Calculated properties

Formula  Space group  System  lab value  Theory  Remark  Result
1T-HfSe2  P-3m1  sheet, 3 layers  bulk HfSe2 (P-3m1): band gap 1.13 eV  GLLB-SC  -  computed electronic band gap 1.06 eV
ordered In₀.₄Al₀.₆P  #44  -  -  PET-OMat-S (machine-learned potential)  -  atomic volume 22.9 Å³ per atom
AlRu₂Ta  #123  -  -  GGA-PBEsol  -  unit-cell parameter a 3.086 angstrom; cell parameter along the c axis 6.040 angstrom; theoretical density 11.84 g/cm³; average nearest-neighbour interatomic distance 2.645 angstrom; minimum distance between any two atoms 2.637 angstrom
CdCuHf₂O₆  #146  -  -  r2SCAN+rVV10  doubtful  electronic DOS in a window of about ±0.4 eV centered on the Fermi energy 0.260 states/eV per atom; spin polarisation in the vicinity of the Fermi level -99.93 %